Rb3ScAs2(100) surface [Ibam] by r2SCAN+rVV10 → IP 1.75 eV
baddeleyite-type NbON [P21/c], (100) surface by r2SCAN → IP 7.03 eV
BaNH(001) surface [P4/nmm] by r2SCAN+rVV10 → IP 2.08 eV
stishovite (SiO2), (100) face by r2SCAN+rVV10 → IP 8.93 eV [measured: SiO2 (amorphous): ionisation energy = 9.4 eV]
ThAl4C4(130) surface [I4/m] by r2SCAN+rVV10 → IP 4.29 eV
Cs2PdPt2S4 [Fddd], (001) surface by r2SCAN+rVV10 → IP 3.40 eV
MgMo6S8(100) surface [P-1] by r2SCAN → IP 5.39 eV
Pa2O5(111) surface [C2/c] by PBE → IP 6.44 eV
UB2O6(001) surface [C2/c] by r2SCAN+rVV10 → IP 8.28 eV
ReSiB2P3(11-20) surface [P63mc] by r2SCAN → IP 4.98 eV
K2BaCe2As4(0001) surface [R-3m] by r2SCAN+rVV10 → IP 1.57 eV
Cs2PdBr4F2(101) surface [I4/mmm] by r2SCAN+rVV10 → IP 6.17 eV
Ra3LaCoO6(12-32) surface [R-3c], nonmagnetic calculation by r2SCAN → IP 2.22 eV
zircon-type TaBO4(101) surface by r2SCAN → IP 7.48 eV
KLiPt(001) surface [P4/nmm] by r2SCAN+rVV10 → IP 2.81 eV
LuPS4(001) surface [P-1] by r2SCAN+rVV10 → IP 6.77 eV
ZrNF [R-3m], (0001) surface by r2SCAN+rVV10 → IP 6.25 eV
LiAl2PN4(101) surface [I-42m] by r2SCAN → IP 4.61 eV
RaAuAs [Cmcm], (100) surface by r2SCAN+rVV10 → IP 3.67 eV
NaTaF6(01-12) surface [R-3] by r2SCAN+rVV10 → IP 10.47 eV
KAuS(100) surface [Cmcm] by r2SCAN+rVV10 → IP 4.58 eV
Li2WS4(001) surface [I-42m] by r2SCAN+rVV10 → IP 6.87 eV
ZnAlAsSe(11-20) surface [R3m] by r2SCAN+rVV10 → IP 5.79 eV
NaZnAs(110) surface [F-43m] by r2SCAN+rVV10 → IP 3.53 eV